| formula | space group | theory | result |
|---|---|---|---|
| NiSbO2Cl | P2_1/m | HSE06 | calculated least direct gap 3.34 eV; calculated band gap with spin-orbit coupling 3.23 eV |
| BaSr2RuO6 | P2_1/c | HSE06 | calculated least direct gap 1.30 eV |
| SrCrF6 | Fm-3m | r²SCAN+U | calculated least direct gap 1.25 eV |
| Na2Pd3O7 | P-1 | HSE06 | calculated least direct gap 2.79 eV; calculated band gap with spin-orbit coupling 2.74 eV |
| BaCa2MoO6 | R-3 | HSE06 | calculated least direct gap 4.05 eV; calculated band gap with spin-orbit coupling 4.00 eV |
| Ca2CeO4 | Pbam | HSE06 | calculated least direct gap 4.17 eV; calculated band gap with spin-orbit coupling 4.05 eV |
| junitoite (CaZn2Si2O7·H2O) | - | HSE06 | calculated least direct gap 5.54 eV; calculated band gap with spin-orbit coupling 5.53 eV |
| KCe3S6 | P2_1/m | HSE06 | calculated least direct gap 0.65 eV |
| C14H30N2O14 | P-1 | HSE06 | calculated least direct gap 6.27 eV; calculated band gap with spin-orbit coupling 6.23 eV |
| Ra3SrPo4 | Cmmm | HSE06 | calculated least direct gap 2.17 eV; calculated band gap with spin-orbit coupling 1.36 eV; calculated least direct gap with spin-orbit coupling 1.36 eV |
| AgScPuS4 | Imma | HSE06 | calculated least direct gap 1.46 eV |
| BaMgS2 | Pnma | r²SCAN+rVV10 | calculated least direct gap 2.73 eV |
| CuMn2(PO4)3 | P-1 | HSE06 | calculated least direct gap 2.38 eV |
| Cs3GeS3 | C2/m | HSE06 | calculated least direct gap 3.22 eV; calculated band gap with spin-orbit coupling 3.09 eV |
| LiUIBr4 | C2/m | r²SCAN+U | calculated least direct gap 1.55 eV; calculated band gap with spin-orbit coupling 1.45 eV |
| Ba2UO4 | Pbam | HSE06 | calculated least direct gap 1.80 eV |
| C13H19NO3 | P21 | HSE06 | calculated least direct gap 4.60 eV; calculated band gap with spin-orbit coupling 4.52 eV |
| Rb2Cu2MnCl6 | C2/m | HSE06 | calculated least direct gap 3.56 eV |
| YAgOS | Pcca | r²SCAN | calculated least direct gap 2.67 eV |
| Tl2ZnSiTe4 | I-42m | HSE06 | calculated least direct gap 0.88 eV; calculated band gap with spin-orbit coupling 0.66 eV; calculated least direct gap with spin-orbit coupling 0.68 eV |
| TiV(PO4)3 | R3c | HSE06 | calculated least direct gap 2.65 eV; calculated band gap with spin-orbit coupling 2.62 eV |
| PtSe | P42/mmc | HSE06 | calculated least direct gap 1.26 eV; calculated band gap with spin-orbit coupling 1.07 eV; calculated least direct gap with spin-orbit coupling 1.19 eV |
| C13H10BrN5O8 | P1 | HSE06 | calculated least direct gap 2.81 eV; calculated band gap with spin-orbit coupling 2.81 eV |
| NbP2Se8 | P-4n2 | HSE06 | calculated least direct gap 1.78 eV; calculated band gap with spin-orbit coupling 1.72 eV |
| C13H15ClO | P-1 | r²SCAN+rVV10 | calculated least direct gap 2.74 eV |
| RbGaI2 | R-3m | HSE06 | calculated least direct gap 3.56 eV; calculated band gap with spin-orbit coupling 3.34 eV; calculated least direct gap with spin-orbit coupling 3.44 eV |
| SrGa2P2 | P63/mmc | HSE06 | calculated least direct gap 1.15 eV; calculated band gap with spin-orbit coupling 0.65 eV |
| La(OH)2I | P2_1/m | HSE06 | calculated least direct gap 4.16 eV; calculated band gap with spin-orbit coupling 3.82 eV; calculated least direct gap with spin-orbit coupling 3.82 eV |
| Cs2SiH6 | P-3m1 | HSE06 | calculated least direct gap 3.36 eV; calculated band gap with spin-orbit coupling 3.26 eV |
| CsTl2HCl4 | Fmm2 | HSE06 | calculated least direct gap 2.88 eV; calculated band gap with spin-orbit coupling 2.46 eV; calculated least direct gap with spin-orbit coupling 2.61 eV |
| Cs2PbMgI6 | Fm-3m | r²SCAN+rVV10 | calculated least direct gap 2.82 eV; calculated band gap with spin-orbit coupling 2.07 eV |
| K2TaBr6 | P2_1/c | HSE06 | calculated least direct gap 1.33 eV |